| Compound | Method | Remark | Result |
|---|---|---|---|
| indium zinc germanium oxide glass (In0.75Zn0.13Ge0.12O1.495) | DFT-r2SCAN | a learned potential made the glass | static k value 14.7 |
| tantalum lanthanum oxide glass (Ta0.56La0.44O2.06) | r2SCAN with HSE06's shift | a learned potential made the glass | theoretical optical band gap (Tauc) 5.05 eV; RI at 633 nm 2.056 |
| Cu-Zr-W glass (36 at.% Zr and 16 at.% W, balance Cu) | DFT-r2SCAN | a learned potential made the glass | density (d) 9.331 g cm⁻³; mean coordination 12.1; bond length averaged over all bonds 2.853 angstrom; per-atom formation energy 0.0635 eV/atom |
| tantalum hafnium oxide glass (Ta0.58Hf0.42O2.29) | DFT-r2SCAN | a learned potential made the glass | static k value 17.2 |
| amorphous Ge23As15Te62 | r2SCAN with HSE06's shift | a learned potential made the glass | RI at 1550 nm 4.306 |
| Zr-Si-O glass (cation ratio Zr:Si = 74:26) | DFT-r2SCAN | a learned potential made the glass | static k value 16.6 |
| titanium hafnium niobium oxide glass (Ti0.66Hf0.19Nb0.15O2.075) | r2SCAN+rVV10 | a learned potential made the glass | density (d) 5.193 g cm⁻³; Young's modulus (Y) 121 GPa; mean number of nearest neighbours around a cation 5.86; bond length averaged over all bonds 1.985 angstrom; per-atom formation energy -3.30 eV/atom |
| HfAlLaON glass (28.4 at.% Hf, 6.7 at.% Al, 2.2 at.% La, 47.6 at.% O and 15 at.% N) | DFT-r2SCAN | a learned potential made the glass | static k value 20.0 |
| lanthanum aluminum silicon oxide glass (La0.71Al0.2Si0.09O1.545) | DFT-r2SCAN | a learned potential made the glass | static k value 20.7 |
| hafnium silicon magnesium aluminum oxide glass (Hf0.62Si0.19Mg0.13Al0.06O1.84) | r2SCAN+rVV10 | a learned potential made the glass | density (d) 7.254 g cm⁻³; Young's modulus (Y) 128 GPa; mean number of nearest neighbours around a cation 5.64; bond length averaged over all bonds 2.015 angstrom; per-atom formation energy -3.46 eV/atom |
| Se-Si-Ga glass (24 at.% Si and 17 at.% Ga, balance Se) | r2SCAN+rVV10 | a learned potential made the glass | density (d) 3.909 g cm⁻³; Young's modulus (Y) 25.3 GPa; mean coordination 2.87; bond length averaged over all bonds 2.359 angstrom; per-atom formation energy -0.427 eV/atom |
| amorphous Al43Zr38Hf19 oxide | DFT-r2SCAN | a learned potential made the glass | static k value 17.8 |